r2SCAN+rVV10 gives an N atom (bonded to 2 C and Hf, and to Mo of the surface) of intact adsorbed HfCp(NMe2)3 on bare Mo(110) (coverage 0.89 per nm²) (remark: partly dissociated, with a bond stretched by over 18%) a d(N–C) of 1.47 angstrom, a d(N–Hf) of 2.24 angstrom, a N(adsorbate)-Mo(surface) bond distance of 2.23 angstrom and a z coordinate relative to the highest non-hydrogen atom of the slab without adsorbate of 2.4 angstrom. r2SCAN+rVV10 predicts that an N atom (in C12H30N4W; bonded to C and W) of reacted W(NtBu)2(NMe2)2 (turned into C12H31N4OW (with OH from the slab, on Hf and O)) on hydroxyl-covered monoclinic HfO<sub>2</sub>(-111) with OH densities of 2.3 nm⁻² (terminal) and 2.3 nm⁻² (bridging) (θ = 0.57 nm⁻²) (remark: other products may be lower) has a d(N–C) of 1.44 angstrom, a d(N–W) of 1.75 angstrom and a z coordinate relative to the highest non-hydrogen atom of the slab without adsorbate of 2.7 angstrom. r2SCAN+rVV10 gives an N atom (in C4H13N2Si; bonded to 2 C and Si) of the adsorbed product of the step SiH(NMe2)3 → SiH(NMe2)2* + NMe2* on clean TiN(100) slab (θ = 0.86 nm⁻²) (remark: the program warned about the relaxation's electronic state; the product may have lower forms) a d(N–C) of 1.45 angstrom, a d(N–Si) of 1.74 angstrom and a z coordinate relative to the highest non-hydrogen atom of the slab without adsorbate of 3.8 angstrom. r2SCAN+rVV10 gives an N atom (bonded to 2 C and Zr, and to Zr of the surface; one of 2 alike) of intact adsorbed Zr(NMe2)4 on clean m-ZrO<sub>2</sub>(-111) (θ = 0.75 nm⁻²) (remark: at best metastable, as a reacted form is lower) a d(N–C) of 1.46 angstrom, a d(N–Zr) of 2.25 angstrom, a N(adsorbate)-Zr(surface) bond distance of 2.31 angstrom and a z coordinate relative to the highest non-hydrogen atom of the slab without adsorbate of 1.4 angstrom. r2SCAN+rVV10 gives an N atom (bonded to C and N, and to Ta of the surface) of intact adsorbed benzotriazole on bare cubic TaN(100), distorted (coverage 0.65 per nm²) (remark: the thin slab distorts; the surface is metastable, as it has a lower form) a d(N–C) of 1.37 angstrom, a d(N–N) of 1.44 angstrom, a N(adsorbate)-Ta(surface) bond distance of 2.18 angstrom and a z coordinate relative to the highest non-hydrogen atom of the slab without adsorbate of 1.4 angstrom. r2SCAN+rVV10 predicts that an N atom (in a molecule with no bond to the surface; bonded to 2 C and Mo; accepting an H bond from O; one of 2 alike) of intact adsorbed Mo(NtBu)2(NMe2)2 on α-cristobalite SiO<sub>2</sub>(101) slab with single (Q3) silanols at a coverage of 4.9 nm⁻² (θ = 0.61 nm⁻²) has a d(N–C) of 1.46 angstrom, a d(N–Mo) of 1.98 angstrom, a d(H···A) of the H-bond accepted from O of 2.08 angstrom and a z coordinate relative to the highest non-hydrogen atom of the slab without adsorbate of 2.3 angstrom.